Calculated properties

PBE0-D3(BJ)//ωB97X-D3(BJ) predicts that the gas-phase dissociative electron attachment e⁻ + Rh(Me-amd)(C2H4) → Rh(C2H4)⁻ + Me-amd (Me-amd: N,N'-dimethylacetamidinato) (remark: not checked against measurements) has a thermochemical onset at 0 K of 2.56 eV.